Computed values

r2SCAN+rVV10 predicts that Li2CaNpCl8 [P-1, #2] has an E_above_hull of 38 meV/atom, an E_coh of 4.03 eV per atom, a D_calc of 3.04 g/cm³ and a DFT+SOC formation energy of -2.288 eV per atom. r²SCAN predicts that NbMoGe [Pnma, #62] has a free-carrier plasma frequency of 3.65 eV, a Fermi velocity vF (rms) of 3.52 ×10⁵ m/s, a ρ·λ of 14.1 ×10⁻¹⁶ Ω m², a minimum plasma frequency of 3.09 eV, a max. plasma freq. of 4.34 eV and a figure of merit ρλ along the optimal transport axis of 10.7 ×10⁻¹⁶ Ω m². r²SCAN predicts that Sc5Rh6Au [Immm, #71] has an avg. Bader vol. (Sc) of 9.9 Å³, an avg. Bader vol. (Rh) of 20.9 Å³ and an avg. Bader vol. (Au) of 19.8 Å³. r²SCAN gives CaLaAuGe [F-43m, #216] an unscreened Drude plasma frequency ħω_p of 1.55 eV, an energy of the lowest-lying plasmon of 8.42 eV, a solar absorptance of an opaque sample of 42 %, a daylight transmittance of a 10 nm film of 21 % and a mean interband ε″ (800–2500 nm) of 43. r²SCAN gives CdGaAsS [R3m, #160] a dE_g/dP of 86.2 meV/GPa, a calculated band gap volume deformation potential of -5.66 eV, a calculated direct-gap volume deformation potential aV of -5.66 eV and a bulk modulus under hydrostatic loading of 65.7 GPa. r²SCAN gives BaRuIrB2 [I-4m2, #119] an enthalpy of formation of -0.51 eV per atom. r2SCAN+rVV10 predicts that NaZn2GaSe4 [I-42m, #121] has an EFG Vzz (Na) of 0.55 ×10²¹ V/m², a ηQ(Na) of 0.00, a Na quadrupolar coupling constant CQ (absolute value) of 1.39 MHz, a highest Na NQR frequency of 0.695 MHz, an EFG Vzz (Zn) of 2.38 ×10²¹ V/m² and a ηQ(Zn) of 0.00. r2SCAN+rVV10 predicts that Y4Sb3S [Cmmm] has a S 3p orbital occupancy per atom of 4.8 and a barycentre of the filled part of the S 3p band referenced to the Fermi energy of -4.91 eV. r²SCAN predicts that ScAu [Cmcm, #63] has an optical dielectric constant (real part, 633 nm) of -9.6 and an optical dielectric constant (imaginary part, 633 nm) of 14. r²SCAN gives rhombohedral Ni3Se2 a width of the hyperbolic frequency range of 0.00 eV and a mean interband ε″ (800–2500 nm) of 45. r²SCAN gives CoGaSn [I4/mmm, #139] a mean atomic volume of 16.0 Å³ per atom. r²SCAN predicts that CoPd6Cu3 [P21/m, #11] has a ⟨q_Bader⟩(Co) of 0.54 e, a ⟨q_Bader⟩(Pd) of -0.22 e and a ⟨q_Bader⟩(Cu) of 0.25 e. r2SCAN+U gives Mn3O2F6 [Pc, #7] a net magnetization of 1.00 μB per atom. r²SCAN predicts that Ba6RhPt2Au [R3, #146] has a logarithmic derivative of the magnetic moment with respect to volume of -2.32 and a bulk modulus under hydrostatic loading of 25.8 GPa. r²SCAN predicts that CaRhZnSi2 [I-4m2, #119] has an unscreened Drude plasma frequency ħω_p of 4.73 eV, an unscreened plasma energy (minimum over polarisation directions) of 4.61 eV, an energy of the lowest-lying plasmon of 16.12 eV, a LSPR quality factor −ε′/ε″ (λ = 633 nm) of 0.26, a solar absorptance of an opaque sample of 43 % and a daylight transmittance of a 10 nm film of 44 %. HSE06 gives K2Ca(SeO3)2 [R-3m] a calculated minimum direct band gap of 5.86 eV and a calculated band gap with SOC of 5.80 eV.